Computed values

bare W(110), surface W atom (bonded to 10 W, and to Hf of the adsorbate; level with the adsorbate-free surface's top heavy atom) beside the adsorbed product of the step HfCl4 → HfCl3* + Cl*, coverage 0.88 per nm² | RPBE ΔSCF on r2SCAN+rVV10 geometries (remark: its lab check passed, but had no case like this; the product may have lower forms) | binding energy E$_{b}$ of the tungsten 4f7/2 level with respect to the Fermi energy after calibration to one experimental line 30.90 eV | W 4f7/2 binding energy shift relative to the substrate peak -0.49 eV